First-principles data

When monoclinic CuInTeS [Cc] is calculated with r2SCAN+rVV10, the elastic shear modulus is 24 GPa and the modulus of elasticity is 64 GPa.

When monoclinic CuZnGaSe3 [Cm] is calculated with DFT-r2SCAN, the elastic shear modulus is 31 GPa and the modulus of elasticity is 80 GPa.

When monoclinic Ba5In [C2/m] is calculated with r2SCAN+rVV10, the elastic shear modulus is 8 GPa and the modulus of elasticity is 18 GPa.

When Cd2ZnSe3 [Imm2] is calculated with r2SCAN+rVV10, the elastic shear modulus is 18 GPa and the modulus of elasticity is 50 GPa.

We ran DFT-r2SCAN on In5S7 [C2/m] and found that its elastic shear modulus is 23 GPa and its modulus of elasticity is 58 GPa.

We ran DFT-r2SCAN on cubic lead titanium oxide [Pm-3m] and found that its elastic shear modulus is 103 GPa and its modulus of elasticity is 263 GPa. When PbTiO3 (P4mm) is measured, the Young's modulus is 81 GPa (298 K).

When rhombohedral NaDyS2 [R-3m] is calculated with r2SCAN+rVV10, the elastic shear modulus is 36 GPa and the modulus of elasticity is 87 GPa.

When NiAs-type titanium monosulphide is calculated with DFT-r2SCAN, the elastic shear modulus is 83 GPa and the modulus of elasticity is 210 GPa.

We ran DFT-r2SCAN on orthorhombic Sc3Ag4Al4 [Immm] and found that its elastic shear modulus is 55 GPa and its modulus of elasticity is 137 GPa.

When hexagonal YAgGe [P-62m] is calculated with DFT-r2SCAN, the elastic shear modulus is 57 GPa and the modulus of elasticity is 141 GPa.

When trigonal Hf6In2N [P-3m1] is calculated with DFT-r2SCAN, the elastic shear modulus is 59 GPa and the modulus of elasticity is 154 GPa.

We ran DFT-r2SCAN on cubic La3Ni4Ga4 [I-43m] and found that its elastic shear modulus is 39 GPa and its modulus of elasticity is 104 GPa.

When cubic Zr2CuAl [Fm-3m] is calculated with DFT-r2SCAN, the elastic shear modulus is 35 GPa and the modulus of elasticity is 96 GPa.

When Mg24Zn7CrTe32 [P-42m] is calculated with r2SCAN+rVV10, the elastic shear modulus is 14 GPa and the modulus of elasticity is 38 GPa.

We ran DFT-r2SCAN on rhombohedral MgZnTeSe [R3m] and found that its elastic shear modulus is 20 GPa and its modulus of elasticity is 54 GPa.

We ran DFT-r2SCAN on tetragonal lutetium orthoarsenate [I4_1/a] and found that its elastic shear modulus is 84 GPa and its modulus of elasticity is 216 GPa.

When monoclinic MgCoO2 [P2_1/m] is calculated with r2SCAN+U+rVV10, the elastic shear modulus is 106 GPa and the modulus of elasticity is 267 GPa.

We ran DFT-r2SCAN on tetragonal ErPt5Si [P4/mmm] and found that its elastic shear modulus is 81 GPa and its modulus of elasticity is 216 GPa.

We ran DFT-r2SCAN on tetragonal Ba3GeO5 [P4/ncc] and found that its elastic shear modulus is 38 GPa and its modulus of elasticity is 95 GPa.

When orthorhombic Ce5Zr3O16 [C222] is calculated with r2SCAN+rVV10, the elastic shear modulus is 59 GPa and the modulus of elasticity is 158 GPa.

When hexagonal diplatinum silicide [P-62m] is calculated with DFT-r2SCAN, the elastic shear modulus is 33 GPa and the modulus of elasticity is 95 GPa.

We ran r2SCAN+rVV10 on monoclinic Sr2MnSn2O8 [C2/m] and found that its elastic shear modulus is 50 GPa and its modulus of elasticity is 131 GPa.

We ran DFT-r2SCAN on alpha-tungsten monoboride and found that its elastic shear modulus is 221 GPa and its modulus of elasticity is 550 GPa. When WB (β, orthorhombic Bf CrB-type, Cmcm) is measured, the Young's modulus is 608 GPa.

We ran r2SCAN+rVV10 on monoclinic Hg8Cd3TaTe8S4 [Cm] and found that its elastic shear modulus is 10 GPa and its modulus of elasticity is 28 GPa.